Within DFT-r2SCAN, a (11-20)-oriented surface of MoNiCu (P-6m2, no. 187) (t_film = 6.1 Å) is found to have a work function of 5.00 eV.